Q: What does RPBE//r²SCAN+rVV10 give for the etch step (*Ge)SiCl3 + HCl(g) → *GeH + SiCl4(g) (HCl breaking the last Si-Ge back bond; once the site has reacted with 2 Cl2; Ge in place of two of the site's Si neighbours) on Si(100)(2×1)-Cl, one Cl atop each dimer atom (1.18 nm² surface cell) (remark: not checked against measurements; includes the strain of a crowded layer)?
A: The initial-state adsorption energy E_ads (negative values indicate binding) is 0.05 eV.

Task: estimate the HSE06-D3(BJ)//r²SCAN+rVV10 result for the etch step (*O)3Si(OH) + HCOOH(g) → (*O)2Si(OCHO)(OH) + *OH (HCOOH breaking the Si-O back bond) on α-cristobalite SiO2(101) slab terminated by 4.9 single Si–OH groups per nm² of surface (1.63 nm² surface cell) (remark: not checked against measurements).
Answer: binding energy of the reactant to the surface (negative if bound) -0.83 eV, energy of the product state with respect to the non-interacting reactants 0.71 eV and net energy change from non-interacting reactants to product at the preferred site among those tested -0.10 eV